At the a mean-field microkinetic model on r2SCAN+rVV10//rev-vdW-DF2 (worse than guessing on published processes) level, thermal ALD of Cu on Cu(111) from Cu(dmap)2, then B2H6 (doses: 10 Pa for 2 s then 100 Pa for 10 s, with 5 s purges, dmap: 1-dimethylamino-2-propoxide) (remark: this model missed its lab check; the precursor already loosens a ligand as it lands; the model has no sink for the precursor's carbon, so any that stays limits growth; unlimited, CVD-like growth from an endless supply of gas, with solid B favoured) shows a net Cu atom uptake per ALD cycle at 200 °C of 5500 atoms/nm² and a net Cu atom uptake per ALD cycle at 400 °C of 120000 atoms/nm².